CoNiAl2 (space group Fm-3m) by PBE => stiffness matrix element C12 137.6 GPa, stiffness matrix element C44 127.6 GPa, maximum local spin moment 0.617 μB, isotropic Poisson ratio (VRH) 0.294, longitudinal acoustic velocity (polycrystalline average) 6.661 km/s, v_t (polycrystal) 3.599 km/s